HfTa3Te6 (space group No. 8) by optB86b-vdW -> magnetic moment 0.00 μB per atom
titanium nitride fluoride (space group No. 59) by r²SCAN+D3 -> magnetic moment 0.00 μB per atom
CsOs2O6 (space group Fd-3m) by DFT-PBE -> magnetic moment 0.00 μB per atom
CsNi(SeH)Se (space group P21/m) by r²SCAN+rVV10 -> magnetic moment 0.00 μB per atom
Cu2MgTiS4 (space group No. 31) by DFT-r2SCAN -> magnetic moment 0.00 μB per atom
lithium lanthanum orthosilicate (space group No. 14) by DFT-r2SCAN -> magnetic moment 0.00 μB per atom
CaPb2F6 (space group No. 139) by DFT-r2SCAN -> magnetic moment 0.00 μB per atom
Ba4Nb2O9 (space group No. 44) by DFT-r2SCAN -> magnetic moment 0.00 μB per atom
Na3Cr2H9 (space group R3m) by DFT-r2SCAN -> magnetic moment 0.00 μB per atom
LiTaOF4 (space group No. 85) by r²SCAN+rVV10 -> magnetic moment 0.00 μB per atom
ZrCuSiAs-type LaZnAsO (space group P4/nmm) by DFT-r2SCAN -> magnetic moment 0.00 μB per atom
Ba2UTiO6 (space group No. 225) by DFT-r2SCAN -> magnetic moment 0.20 μB per atom
Mn2Au (space group C2/c) by DFT-r2SCAN -> magnetic moment 0.02 μB per atom
rock-salt dysprosium monosulfide by DFT-PBE (remark: 4f moments left out) -> magnetic moment 0.00 μB per atom
NaMgAlF6 (space group No. 163) by DFT-r2SCAN -> magnetic moment 0.00 μB per atom
K5BiO5 (space group No. 8) by DFT-r2SCAN -> magnetic moment 0.00 μB per atom
lithium manganate (space group No. 74) by r²SCAN+rVV10 -> magnetic moment 0.00 μB per atom
Tl2HgBr4 (space group No. 55) by DFT-PBEsol -> magnetic moment 0.00 μB per atom
Hf3Zr2NiSn3 (space group No. 193) by DFT-r2SCAN -> magnetic moment 0.00 μB per atom
defect chalcopyrite zinc aluminum selenide by r²SCANh -> magnetic moment 0.00 μB per atom
antiperovskite Ho3InN by DFT-r2SCAN (remark: 4f moments left out) -> magnetic moment 0.00 μB per atom
NaPbTiRuO6 (space group No. 216) by r²SCAN+rVV10 -> magnetic moment 0.00 μB per atom
Eu3BiN (space group No. 221) by DFT-PBE -> magnetic moment 4.19 μB per atom
Ca2Cl3F (space group No. 132) by r²SCAN+rVV10 -> magnetic moment 0.00 μB per atom